- orthorhombic CdSb2 in Pna21: r2SCAN+rVV10 lattice thermal conductivity along a at 300 K by the Boltzmann equation in r2SCAN 2.80 W/(m K), lattice thermal conductivity along b at 300 K by the Boltzmann equation in r2SCAN 2.92 W/(m K), lattice thermal conductivity along c at 300 K by the Boltzmann equation in r2SCAN 3.15 W/(m K), free path beyond which half of the heat is carried at 300 K by the Boltzmann equation in r2SCAN 140.0 nm, mean lattice thermal conductivity with one isotope of each element at 300 K by the Boltzmann equation in r2SCAN 2.97 W/(m K), share of the heat-carrying phonons' scattering that is by four-phonon collisions at 300 K by the Boltzmann equation in r2SCAN 15.4 %
- β-B2O3 in Cmc21, temperature: 300, bands: hse06, carriers: electrons, doping: 19: AMSET (r2SCAN's bands fitted to HSE06's, with spin-orbit coupling) Seebeck coefficient with 10¹⁹ electrons per cm³ at 300 K by AMSET -230 μV/K, peak power factor with electrons at 300 K by AMSET 5.7 μW/(cm K²), peak power factor with electrons at 300 K by AMSET along the best axis 7.1 μW/(cm K²), ratio of the best axis's peak power factor with electrons at 300 K by AMSET to the worst axis's at that doping 1.7, peak figure of merit with electrons at 300 K for an assumed lattice 0.16
- Cs2Mg2(SO4)3 in P213: HSE net magnetic moment 0.00 μB/atom
- HgZnGeTe4 in I-4, temperature: 600, bands: hse06, carriers: electrons, doping: 19: strained cells' levels (r2SCAN, without spin-orbit coupling) electrons' deformation potential 3.1 eV
- monoclinic Sc6Si10O29 in C2: an optimally tuned hybrid computed band gap 8.24 eV
- rhombohedral AuGeTe3 in R3m: r2SCAN+D4 net magnetic moment 0.00 μB/atom
- tetragonal LuVIr2Sb2 in I-42d, temperature: 300: Boltzmann equation in PET-MAD, on a structure that the potential relaxed and DFT didn't mean lattice thermal conductivity at 300 K by the Boltzmann equation in a learned potential 3.70 W/(m K), lattice thermal conductivity in its best direction at 300 K by the Boltzmann equation in a learned potential 3.92 W/(m K), lattice thermal conductivity in its worst direction at 300 K by the Boltzmann equation in a learned potential 3.25 W/(m K), ratio of the best direction's lattice thermal conductivity to the worst's at 300 K by the Boltzmann equation in a learned potential 1.21, mean lattice thermal conductivity with one isotope of each element at 300 K by the Boltzmann equation in a learned potential 3.70 W/(m K), mean width of the phonons, as a share of their frequency, at 300 K by the Boltzmann equation in a learned potential 1.01 %
- hexagonal TiW3P4 in P-6m2: r²SCAN net magnetic moment 0.00 μB/atom
- pyrite-type FeF2: r²SCAN shear modulus 43 GPa, Young's modulus 114 GPa
- LiAuSb in P63/mmc: GGA-PBEsol volume 19.6 Å³/atom
- WOs in Pmma: r²SCAN spin polarisation of the current, negative for the minority spin 0.00 %, lowest plasma frequency of any direction 6.03 eV, highest plasma frequency of any direction 6.73 eV, resistivity times mean free path 6.6 10⁻¹⁶ Ω m², resistivity times mean free path, along the best axis 6.1 10⁻¹⁶ Ω m², resistivity times mean free path, along the worst axis 7.3 10⁻¹⁶ Ω m²
- trigonal KAl3SnP4 in P3m1: r2SCAN+rVV10 lattice thermal conductivity in its best direction at 300 K by the Boltzmann equation in r2SCAN 15.70 W/(m K)
- spinel MgRh2O4 in Fd-3m: r2SCAN+U net magnetic moment 0.00 μB/atom
- tetragonal Ag2ZnSiTe4 in I-4, temperature: 300, mass of: Ag, mass: 197.0: Boltzmann equation in PET-MAD, on a structure that the potential relaxed and DFT didn't, with Ag's mass set to 197 share of the lattice thermal conductivity that is tunnelling between modes at 300 K by the Boltzmann equation in a learned potential, with one element's mass changed 5.45 %, share of the heat-carrying phonons' scattering that is by four-phonon collisions at 300 K by the Boltzmann equation in a learned potential, with one element's mass changed 17.7 %, free path beyond which half of the heat is carried at 300 K by the Boltzmann equation in a learned potential, with one element's mass changed 69.8 nm, lattice thermal conductivity along a at 300 K by the Boltzmann equation in a learned potential, with one element's mass changed 1.14 W/(m K), lattice thermal conductivity along b at 300 K by the Boltzmann equation in a learned potential, with one element's mass changed 1.14 W/(m K), lattice thermal conductivity along c at 300 K by the Boltzmann equation in a learned potential, with one element's mass changed 1.16 W/(m K)
- rhombohedral PbGeTe2 in R3m: HSE computed band gap 1.07 eV
- monoclinic ZrV3O8 in Pc: r2SCAN+U volume 10.2 Å³/atom
- rhombohedral Zn5Ga3Al3 in R3m: r²SCAN volume 15.7 Å³/atom
- orthorhombic W4FeB4 in Amm2: r²SCAN shear modulus 202 GPa, Young's modulus 507 GPa
- hexagonal TiBeB in P63/mmc: r²SCAN formation energy -0.59 eV/atom
- full-Heusler Ru2HfSn: r²SCAN density 12.63 g/cm³, cohesive energy 6.24 eV/atom, states at Fermi level 0.035 per eV per atom
- Li2CoFeO4 in P2/m: r2SCAN+U net magnetic moment 0.00 μB/atom
- tetragonal KAcS2(001) in P4/mmm: r2SCAN+rVV10 surface energy 0.43 J/m2
- hexagonal Mg2ScS3 in P63/mmc: r2SCAN+rVV10 width of the clear window above the lowest plasmon 0.00 eV, width of the hyperbolic range of photon energy 0.13 eV, chroma C* 5, lightness L* 47, redness a* -3, yellowness b* 4
- trigonal Hf3NbB2BiS in P3m1: r²SCAN formation energy -0.86 eV/atom